Calculated properties

the Ag2CuSn(010) surface in P21/m, No. 11 (6.9 Å slab) was studied in PBEsol, where its mean distance to the nearest neighbour equals 2.728 Å, its distance between the film's outermost nuclei equals 4.968 Å and its shortest distance between two atoms equals 2.642 Å. Within PBE, the δ-tungsten mononitride(11-20) surface (14.4 Å slab) is found to have a surface energy of 1.67 J/m². Within PW91, the Ta2Mo(001) surface in Fmmm, No. 69 (20.4 Å slab) is found to have a work function of 4.70 eV. Within PBE, Li substituting for Hg (site 1 of 2) in Mg3Hg2ZnS6 in P3m1 (1 in 6) is found to have a lattice constant a of 4.039 Å, a lattice constant c of 19.88 Å, a mean distance from the doped site to its 4 nearest neighbours of 2.424 Å and a change in volume per atom of -1.767 %. Within r2SCAN, niobium at the molybdenum position in ordered W0.5Mo0.5O3 in P4cc, No. 103 (1 in every 4 substituted) (remark: doubtful: it includes the strain energy of another functional's geometry) is found to have a substitution energy of -0.58 eV. Within r2SCAN, the ordered Hf0.8Zr0.2C(100) surface in C2/m, No. 12 (9.4 Å slab) (remark: doubtful: it includes the strain energy of another functional's geometry) is found to have a surface energy of 4.27 J/m². A (001) film of SiO2 (about 8 Å thick) was studied in PBE, where its lattice constant a equals 4.236 Å, its mean distance to the nearest neighbour equals 1.703 Å and its height between the outermost atoms equals 7.006 Å. Within LDA, potassium at the barium position in BaSrZrGeO6 in F-43m, No. 216 (1 in every 4 substituted) (remark: doubtful: it includes the strain energy of another functional's geometry) is found to have a substitution energy of 4.25 eV. Within MACE-MPA-0 (machine-learned potential), Mg substituting for Au in AuCu2AsS4 in P-42m (1 in 4) is found to have a substitution energy of -2.69 eV. the HgCdSTe(11-20) surface in P3m1, No. 156 (8.7 Å slab) was studied in PBEsol, where its surface energy equals 0.14 J/m². Within PBE+D4, the (11-20) surface of Ga2Al3As4Sb in R3m (4.1 Å film) is found to have an electron affinity of 3.74 eV. When FeSe (P4/nmm) is measured, a = 3.78, c = 5.53 Å (B10) and the density is 6.7 g/cm³ (300 K). Within rev-vdW-DF2, FeSe in P4/nmm (remark: doubtful) is found to have a lattice constant a of 3.643 Å, a lattice constant c of 5.472 Å, a density of 6.166 g/cm³, a mean distance to the nearest neighbour of 2.300 Å and a mean spacing of the layers of 5.472 Å. Within PBEsol, MgZnHf2O6 in R3, No. 146 is found to have a calculated band gap of 3.94 eV. Within PBEsol, the Ru3Sb(111) surface in Pm-3m, No. 221 (6.8 Å slab) is found to have a density of states within about 0.2 eV of the Fermi level of 1.587 states/eV per atom. SnP3 in R-3m was studied in r2SCAN, where its calculated band gap equals 0.00 eV. Within LDA, the SnSi2(100) surface in I-4m2, No. 119 (6.1 Å slab, dangling bonds saturated with H) is found to have an electron affinity of 3.80 eV.